## CaGe₄O₉ in C2
PBEsol results
CBM effective mass: 0.35 m₀

## half-Heusler PtTiGe, +3.6% shear strain between [001] and [110]
MS2 results
remark: doubtful
CBM effective mass: 0.62 m₀

## SnHfSi₂O₈ in I4̄m2
LAK results
CBM effective mass: 0.45 m₀

## CuAgSr₂S₂F₂ in P4̄m2
AM05 results
CBM effective mass: 0.33 m₀

## OsKCsO₄ in I4̄
PBEsol results
CBM effective mass: 3.31 m₀

## tetragonal double perovskite AuAgCs₂Cl₆, +0.8% uniaxial strain along [001]
PBEsol results
CBM effective mass: 0.28 m₀

## ScAl4N5 in Immm, -1.2% biaxial strain in the (001) plane
r²SCAN results
CBM effective mass: 0.52 m₀

## palmierite-type barium orthovanadate, +1% biaxial strain in the (0001) plane
r²SCAN results
CBM effective mass: 2.15 m₀